Simulation summary

Within rev-vdW-DF2, Ru(acac)(CO)2 adsorbed on Ru(10-11) (acac: acetylacetonate) is found to have a shortest Ru_ads–Ru_surf distance of 2.60 Å, a shortest adsorbate-to-substrate H–Ru bond distance of 2.00 Å, a shortest adsorbate-to-substrate C–Ru bond distance of 1.90 Å, a shortest adsorbate-to-substrate O–Ru bond distance of 2.14 Å, a longest intra-adsorbate C-C bond length of 1.51 Å and a longest intra-adsorbate Ru-O bond length of 2.08 Å.